{"compound": "Ga2AlAs3", "space_group": "P3m1", "method": "HSEsol", "remark": "without LO-TO splitting", "highest optical phonon frequency at Γ [1/cm]": 378}